{"formula": "Si-I", "case": "Bi–vacancy pair, charge 0, spin 1/2, about Cs symmetry, nucleus: Bi with 3 Si at 2.71 Å, part of the defect, 3.35 Å from the atom with the most spin", "xc": "r2SCAN on HSE06 geometries", "remark": "the ground state is unsure; may be spin-contaminated; the isotropic part lacks core polarization", "isotropic ²⁰⁹Bi hyperfine coupling a [MHz]": 1842, "b for ²⁰⁹Bi (A∥ = a + 2b) [MHz]": 75.9}
{"formula": "anatase (O₂Ti)", "case": "substitutional Bi on the Ti site, charge 0, spin 1/2, about D2d symmetry, nucleus: Bi with 6 O at 2.11 to 2.18 Å, part of the defect and with the most spin", "xc": "hybrid DFT (HSE06)", "remark": "this charge is never the stable one; the isotropic part lacks core polarization", "isotropic ²⁰⁹Bi hyperfine coupling a [MHz]": 29343, "b for ²⁰⁹Bi (A∥ = a + 2b) [MHz]": -9.78}